Computed values

crystal  system  theory  result
H-terminated Si(110) (one H per surface Si atom)  etch step (*Si)(*SiH)2SiF + HCl(g) → (*Si)(*SiH)SiClF + *SiH2 (HCl breaking the Si-Si chain bond), in-plane cell area of 1.25 nm²  r²SCAN+rVV10  zero-point energy correction to the barrier relative to the adsorbed reactant -0.05 eV; ZPE(TS) − ZPE(separated reactants) -0.01 eV; ΔZPE for reactant adsorption 0.04 eV; zero-point energy difference, product minus isolated reactants 0.07 eV
hydroxylated (101) face of α-cristobalite (SiO2) bearing 4.9 Q³ silanols per nm²  etch step (*O)3Si(NH2) + HF(g) + H2O(g) → (*O)3SiF + H2O(g) + NH3(g) (HF replacing NH2, with H2O as the proton's relay), in-plane cell area of 1.63 nm²  r²SCAN+rVV10  zero-point energy correction to the barrier relative to the adsorbed reactant 0.02 eV; ZPE(TS) − ZPE(separated reactants) 0.21 eV; ΔZPE for co-adsorption of both molecules prior to reaction 0.19 eV; zero-point energy correction to the reaction energy from separated reactants to separated products 0.03 eV